At the GGA-PBEsol level, anatase TiO$_{2}$ in #141 (at 10 GPa) (remark: doubtful: it includes the strain energy of another functional's geometry) shows a ΔH relative to P21/c of 89.16 meV per atom.